We ran HSE06 on AlB2-type CaSi2 (P6/mmm) (at 2.5 GPa) and found that its lowest Γ-point phonon frequency excluding acoustic modes (imaginary reported as negative) is -64.24 1/cm.